| crystal | symmetry | case | functional | remark | mean number of phonons emitted (Huang–Rhys factor) on relaxing in charge state +1 from the charge 0 geometry | effective mode energy in charge state +1, one-dimensional +1/0 configuration coordinate [meV] | mean number of phonons emitted (Huang–Rhys factor) on relaxing in charge state 0 from the charge +1 geometry | effective mode energy in charge state 0, one-dimensional +1/0 configuration coordinate [meV] | FWHM at 0 K of the luminescence from hole capture by a centre of charge 0 [eV] |
|---|---|---|---|---|---|---|---|---|---|
| 4H-SiC | #186 | vacancy-F pair (V_{C}–F_{C}), kk configuration on C sites, total magnetic moment 0 μ_B for q = +1 and 1 μ_B for q = 0, metastable configuration for q = +1 | DD-r2SCAN | one vibration describes it poorly; such values missed their lab check | 21 | 30 | 15 | 40 | 0.32 |